{"compound": "hydroxylated anatase TiO2(001), with 4.7 terminal OH per nm²", "system": "reaction O-H* + O-TiF3* → (O)2TiF2* + HF (later ligand exchange; following O-H* + TiF4 → O-TiF3* + HF; the grafted Ti is bonded to one O and one OH of the surface), 1.28 nm² cell", "method": "rev-vdW-DF2//r2SCAN+rVV10", "remark": "r2SCAN+rVV10 missed its lab check on barriers", "energy barrier [eV]": 0.62, "reverse activation barrier measured from the adsorbed final state [eV]": 0.16, "overall energy barrier including desorption (largest rise from any state to a later one) [eV]": 0.75}
{"compound": "five-coordinate site of ScF₃(100)", "system": "ligand transfer F* + SOCl2 → Cl* + SOFCl, which hands Cl to a top Sc atom (originally bonded to 5 F), in-plane supercell area: 1.62 nm2", "method": "RPBE//r2SCAN+rVV10", "remark": "r2SCAN+rVV10 missed its lab check on barriers; a lower path may exist", "barrier height measured from the adsorbed state [eV]": 1.09, "transition-state energy relative to the separated reactants [eV]": 0.75, "reverse reaction barrier with the products still adsorbed [eV]": 0.03, "overall barrier including desorption (largest rise from any state to a later one) [eV]": 1.09}
{"compound": "Ta₃N₅ glass", "system": "reaction Ta-N + H2S → Ta-SH + H-N of one molecule with one Ta-N bond, at the bond with the most stable TS found", "method": "r2SCAN on r2SCAN+rVV10 geometries", "remark": "barely checked against measurements; a learned potential made the glass; probably about 0.2 eV too low, to judge by coupled cluster on molecules; the search is unsure in glasses with a metal; the molecule may have easier ways to react; the attacked bond doesn't fully break", "barrier to reaction from the molecule's energetically most favourable state beside the bond [eV]": 0.31}
{"compound": "bare GaN(10-10)", "system": "reaction N2H4 → NHNH2* + H* (dissociative adsorption), 0.99 nm² cell", "method": "ωB97M-V//r2SCAN+rVV10", "remark": "r2SCAN+rVV10 missed its lab check on barriers", "ΔE‡ (from the adsorbed state) [eV]": 0.22, "transition-state energy relative to the separated reactants [eV]": -1.84, "reverse activation barrier E_a(rev) [eV]": 0.79}
{"compound": "OH-terminated α-cristobalite SiO₂(101) (4.9 single silanols/nm²)", "system": "etch step (*O)3Si(OH) + HF(g) + HF(g) → (*O)3SiF + HF(g) + H2O(g) (HF replacing OH, with a second HF as the proton's relay), in-plane supercell area: 1.63 nm2", "method": "rev-vdW-DF2//r2SCAN+rVV10", "remark": "r2SCAN+rVV10 missed its lab check on barriers", "barrier height measured from the adsorbed state [eV]": 0.92}
{"compound": "clean InAs(001)-β2(2×4)", "system": "reaction H2O(g) → OH* + H* (dissociative adsorption; OH goes to the In atom and H to the As atom) at a threefold atom at the trench's edge and the dimer atom that it bears (bare In and bare As), 2.96 nm² simulation cell", "method": "r2SCAN+rVV10", "remark": "this method missed its lab check on barriers", "ΔE‡ (from the adsorbed state) [eV]": 1.38, "transition-state energy relative to the separated reactants [eV]": 0.55, "reverse activation barrier E_a(rev) [eV]": 0.75}
{"compound": "(0001)-oriented beta-Si₃N₄ with surface concentrations of 6.0 NH₂/nm2 and 6.0 NH/nm2", "system": "reaction N-Ta(NH2)2(NMe2)2* + NH3 → N-Ta(NH2)3(NMe2)* + HNMe2 (co-reactant's ligand exchange; following N-H* + Ta(NMe2)5 → N-Ta(NMe2)4* + HNMe2 and then N-Ta(NMe2)4* + NH3 → N-Ta(NH2)(NMe2)3* + HNMe2 and then N-Ta(NH2)(NMe2)3* + NH3 → N-Ta(NH2)2(NMe2)2* + HNMe2; the grafted Ta is bonded to one NH of the surface), computational cell spanning 1.50 nm^2", "method": "HSE06-D3(BJ)//r2SCAN+rVV10 with a ωB97M-V cluster correction", "remark": "r2SCAN+rVV10 missed its lab check on barriers", "intrinsic activation energy (adsorbed state to transition state) [eV]": 0.93, "transition-state energy relative to the separated reactants [eV]": 0.51, "E(TS) − E(adsorbed products) [eV]": 0.40}
{"compound": "hydroxylated α-Al₂O₃(0001), with 15.3 bridging OH per nm²", "system": "reaction O-H* + Si(NCO)4 → O-Si(NCO)3* + HNCO (first ligand exchange), computational cell spanning 1.37 nm^2", "method": "rev-vdW-DF2//r2SCAN+rVV10", "remark": "r2SCAN+rVV10 missed its lab check on barriers", "intrinsic activation energy (adsorbed state to transition state) [eV]": 0.72, "transition-state energy relative to the separated reactants [eV]": -0.11, "E(TS) − E(adsorbed products) [eV]": 1.08, "overall energy barrier including desorption (largest rise from any state to a subsequent one) [eV]": 0.72}
{"compound": "otherwise clean GaAs(111)A (2×2)", "system": "reaction PH3(g) + CH3* → PH2* + CH4(g) (exchange with a surface group; the molecule's H atom bonds to the surface group's C atom, and the rest of the molecule stays on the surface) at a surface Ga atom, H on an adjacent As, 1.66 nm² surface cell", "method": "ωB97M-V//r2SCAN+rVV10", "remark": "not checked against measurements", "ΔE‡ (from the adsorbed state) [eV]": 1.36, "transition-state energy relative to the separated reactants [eV]": 0.76, "reverse activation barrier measured from the adsorbed final state [eV]": 1.67}
{"compound": "otherwise clean silicon (001)-(2×1) surface", "system": "reaction Ga(C2H5)2* → GaC2H5* + H* + C2H4(g) (β-hydride elimination; the group's β H atom goes to a surface Si atom that is three or more bonds from its site) at the two atoms of one dimer (Si-Ga(C2H5)2 and Si-H), 2.36 nm² simulation cell", "method": "RPBE//r2SCAN+rVV10", "remark": "not checked against measurements; the surface rearranged as it relaxed", "highest minimum-to-saddle barrier [eV]": 0.42}
{"compound": "BPSG oxide with atomic ratios B/Si = 3/14 and P/Si = 2/14 (simulation cell Si₂₈B₆P₄O₇₅)", "system": "reaction Si-O + H2S → Si-SH + H-O of one molecule with one Si-O bond, one 1.66 Å bond chosen for a low-energy saddle point, first coordination shell 4 O around the attacked Si and 1 P + 1 Si around the leaving O, whose bond angle is 123°", "method": "r2SCAN on r2SCAN+rVV10 geometries", "remark": "barely checked against measurements; the glass is a bond-switching model; other bonds change too; probably about 0.2 eV too low, to judge by coupled cluster on molecules", "barrier to reaction from the molecule's energetically most favourable state beside the bond [eV]": 1.23}
{"compound": "Al₀.₅Ga₀.₅N(0001) surface, elsewhere covered by H", "system": "reaction NH2* + H* → NH3(g) (recombinative desorption) at two neighbouring top atoms (Ga-NH2 and Ga-H), 3/4-monolayer H on the top-layer atoms, 1.02 nm² in-plane cell", "method": "r2SCAN+rVV10", "remark": "this method missed its lab check on barriers; one random arrangement of the alloy; the surface rearranged as it relaxed", "forward barrier relative to the initial state of the path [eV]": 1.87, "E(TS) − E(adsorbed products) [eV]": 0.49, "overall energy barrier including desorption (largest rise from any state to a subsequent one) [eV]": 3.21}